At the rev-vdW-DF2 with HSE06 band edges level, interstitial K (Kᵢ) in B4 ZnO (with the pure elements as reservoirs) (remark: a lower state may be missing; not checked against measurements) shows an energy of defect formation with the Fermi level at the gap centre of 1.95 eV and a ground-state defect charge for EF − EV = Eg/2 of 1 e. At the rev-vdW-DF2 with HSE06 band edges level, C on O's site in wurtzite BeO in P63mc (with the pure elements as reservoirs) (remark: not checked against measurements) shows an energy of defect formation with the Fermi level at the gap centre of 10.36 eV and a ground-state defect charge for EF − EV = Eg/2 of -1 e. According to HSE, a Co substitutional on Ti (CoTi) in tetragonal BaTiO₃ in P4mm (with the pure elements as reservoirs) (remark: the perfect host is probably unstable at 0 K; a hybrid suits this metal reservoir poorly; not checked against measurements) has an energy of defect formation with the Fermi level at the gap centre of 6.11 eV, a ground-state defect charge for EF − EV = Eg/2 of -2 e, a formation energy at the VBM for charge state +3 of 6.21 eV, a formation energy at the VBM for charge state -1 of 8.23 eV, a formation energy at the VBM for charge state -2 of 9.48 eV and a formation energy at the VBM for charge state -3 of 12.75 eV. At the rev-vdW-DF2 with HSE06 band edges level, interstitial Pt in ZnInGaO4 in R3m (with the pure elements as reservoirs) (remark: a lower state may be missing; not checked against measurements) shows an energy of defect formation with the Fermi level at the gap centre of 3.15 eV and a ground-state defect charge for EF − EV = Eg/2 of 2 e. At the HSE level, Pb on La's site in hexagonal La2O3 in P-3m1 (with the pure elements as reservoirs) (remark: a hybrid suits this metal reservoir poorly; not checked against measurements) shows an energy of defect formation with the Fermi level at the gap centre of 6.26 eV, a ground-state defect charge for EF − EV = Eg/2 of -1 e, a formation energy at the VBM for charge state +1 of 5.36 eV and a formation energy at the VBM for charge state -1 of 8.90 eV. At the rev-vdW-DF2 with HSE06 band edges level, interstitial Si (Siᵢ) in gamma-InSe in R3m (with the pure elements as reservoirs) (remark: a lower state may be missing; not checked against measurements) shows an energy of defect formation with the Fermi level at the gap centre of 2.24 eV and a ground-state defect charge for EF − EV = Eg/2 of 2 e. At the HSE level, a Sn substitutional on Ta (SnTa) in B-Ta₂O₅ (with the pure elements as reservoirs) (remark: a hybrid suits this metal reservoir poorly; not checked against measurements) shows an energy of defect formation with the Fermi level at the gap centre of 5.53 eV, a ground-state defect charge for EF − EV = Eg/2 of -1 e, a formation energy at the VBM for charge state 0 of 6.98 eV and a formation energy at the VBM for charge state -1 of 7.91 eV. According to HSE, a vanadium substitutional on Zr in tetragonal ZrO₂ (zirconium oxide) in P4₂/nmc (with the pure elements as reservoirs) (remark: a hybrid suits this metal reservoir poorly; not checked against measurements) has an energy of defect formation with the Fermi level at the gap centre of 3.60 eV, a ground-state defect charge for EF − EV = Eg/2 of 0.00 e, a formation energy at the VBM for charge state +1 of 0.89 eV, a formation energy at the VBM for charge state 0 of 3.60 eV, a formation energy at the VBM for charge state -1 of 6.48 eV and a formation energy at the VBM for charge state -2 of 11.31 eV. According to HSE, an Er substitutional on Ga (ErGa) in zinc-blende GaAs (with the pure elements as reservoirs) (remark: the guest's 4f shell is frozen; not checked against measurements) has an energy of defect formation with the Fermi level at the gap centre of -0.21 eV, a ground-state defect charge for EF − EV = Eg/2 of 0.00 e and a formation energy at the VBM for charge state 0 of -0.21 eV. At the HSE level, interstitial W in cubic BAs in F-43m (with the pure elements as reservoirs) (remark: a lower state may be missing; a hybrid suits this metal reservoir poorly; not checked against measurements) shows an energy of defect formation with the Fermi level at the gap centre of 6.40 eV, a ground-state defect charge for EF − EV = Eg/2 of 0.00 e, a formation energy at the VBM for charge state +2 of 5.63 eV, a formation energy at the VBM for charge state +1 of 5.73 eV and a formation energy at the VBM for charge state 0 of 6.40 eV. At the rev-vdW-DF2 with HSE06 band edges level, Y on As's site in α-As2Te3 in C2/m (on the 4i site with 3 Te neighbours at a mean 2.67 Å, with the pure elements as reservoirs) (remark: a lower state may be missing; not checked against measurements) shows an energy of defect formation with the Fermi level at the gap centre of -3.12 eV and a ground-state defect charge for EF − EV = Eg/2 of 0.00 e. According to rev-vdW-DF2 with HSE06 band edges, interstitial Ar (Arᵢ) in α-Si₃N₄ in P31c (with the pure elements as reservoirs) (remark: a lower state may be missing; not checked against measurements) has an energy of defect formation with the Fermi level at the gap centre of 2.63 eV and a ground-state defect charge for EF − EV = Eg/2 of 0.00 e. At the r²SCAN with HSE06 band edges level, an In substitutional on Al (InAl) in monoclinic YAl₃N₄ (yttrium aluminum nitride) in Cm (an ordered alloy, on the 2a site with 4 N neighbours at a mean 1.96 Å, with the pure elements as reservoirs) (remark: a lower state may be missing; not checked against measurements) shows an energy of defect formation with the Fermi level at the gap centre of 2.45 eV and a ground-state defect charge for EF − EV = Eg/2 of 0.00 e. According to HSE, F on Se's site in cristobalite-like GeSe2 in I-42d (with the pure elements as reservoirs) (remark: not checked against measurements) has an energy of defect formation with the Fermi level at the gap centre of -1.65 eV, a ground-state defect charge for EF − EV = Eg/2 of 0.00 e, a formation energy at the VBM for charge state +1 of -2.67 eV, a formation energy at the VBM for charge state 0 of -1.65 eV and a formation energy at the VBM for charge state -1 of -0.40 eV. At the HSE level, interstitial Na in HfSiO4 in I41/amd (with the pure elements as reservoirs) (remark: a lower state may be missing; not checked against measurements) shows an energy of defect formation with the Fermi level at the gap centre of 1.69 eV, a ground-state defect charge for EF − EV = Eg/2 of 1 e and a formation energy at the VBM for charge state +1 of -1.92 eV. At the HSE level, interstitial Cu in 1T-HfS2 in P-3m1 (with the pure elements as reservoirs) (remark: a lower state may be missing; not checked against measurements) shows an energy of defect formation with the Fermi level at the gap centre of -0.35 eV, a ground-state defect charge for EF − EV = Eg/2 of 1 e and a formation energy at the VBM for charge state +1 of -1.27 eV.